crystal  functional  remark  enthalpy of reaction at 298 K [kJ/mol]
bimolecular gas-phase addition step HF + MoO2Br2 → MoO(OH)Br2F  r2SCAN-D4//ωB97X-D3(BJ)  not checked against measurements  -25.9